First-principles data

## PbS2 [I4/mcm], (1 1 0) surface plane
r2SCAN+rVV10 results
γ_surf: 0.5 J/m2

## Na2AgAl13Te20 [P1], (1-10) surface
DFT (r2SCAN) results
remark: may be polar
γ_surf: 0.2 J/m2